Simulation summary

r2SCAN run on tetragonal Zn15Al4O20 (I-4, tetragonal) finished: polarised reflectance contrast ΔR at 633 nm = 0 points, avg. imaginary dielectric constant from band-to-band transitions (800–2500 nm) = 1.7, ⟨σ_abs⟩/V over the 700–1350 nm band for a small sphere in H₂O = 31.1 μm² per μm³, ⟨σ_abs⟩/V over the 400–700 nm band for a small sphere in H₂O = 1.0 μm² per μm³
r2SCAN run on rhombohedral LaZrN2 (R-3m, rhombohedral) finished: polarised reflectance contrast ΔR at 633 nm = 4 points, avg. imaginary dielectric constant from band-to-band transitions (800–2500 nm) = 7.9, ⟨σ_abs⟩/V over the 700–1350 nm band for a small sphere in H₂O = 20.5 μm² per μm³, ⟨σ_abs⟩/V over the 400–700 nm band for a small sphere in H₂O = 20.6 μm² per μm³
r2SCAN run on monoclinic RbBa3Ca12Nb16O48 (Pm, monoclinic) finished: polarised reflectance contrast ΔR at 633 nm = 27 points, redness minus yellowness (a* − b*) = 41
r2SCAN run on tetragonal BaAuO2 (P4/mmm, tetragonal) finished: polarised reflectance contrast ΔR at 633 nm = 52 points, redness minus yellowness (a* − b*) = 45
r2SCAN run on cubic AlZr2S4 (Fd-3m, cubic) finished: polarised reflectance contrast ΔR at 633 nm = 0 points, avg. imaginary dielectric constant from band-to-band transitions (800–2500 nm) = 13.8, ⟨σ_abs⟩/V over the 700–1350 nm band for a small sphere in H₂O = 25.6 μm² per μm³, ⟨σ_abs⟩/V over the 400–700 nm band for a small sphere in H₂O = 14.6 μm² per μm³
r2SCAN run on tetragonal KTe2 (I4/mmm, tetragonal) finished: polarised reflectance contrast ΔR at 633 nm = 85 points
r2SCAN+rVV10 run on In4S5 (R-3m) finished: polarised reflectance contrast ΔR at 633 nm = 42 points, redness minus yellowness (a* − b*) = 24
r2SCAN run on trigonal Be12SiB6 (P3m1, trigonal) finished: polarised reflectance contrast ΔR at 633 nm = 28 points, redness minus yellowness (a* − b*) = 20
r2SCAN run on Na12HfO6 (R-3) finished: polarised reflectance contrast ΔR at 633 nm = 3 points, avg. imaginary dielectric constant from band-to-band transitions (800–2500 nm) = 6.9, ⟨σ_abs⟩/V over the 700–1350 nm band for a small sphere in H₂O = 21.6 μm² per μm³, ⟨σ_abs⟩/V over the 400–700 nm band for a small sphere in H₂O = 25.1 μm² per μm³
r2SCAN run on tetragonal Sr2La3C10 (I4/mmm, tetragonal) finished: polarised reflectance contrast ΔR at 633 nm = 7 points, avg. imaginary dielectric constant from band-to-band transitions (800–2500 nm) = 12.0, ⟨σ_abs⟩/V over the 700–1350 nm band for a small sphere in H₂O = 39.1 μm² per μm³, ⟨σ_abs⟩/V over the 400–700 nm band for a small sphere in H₂O = 19.0 μm² per μm³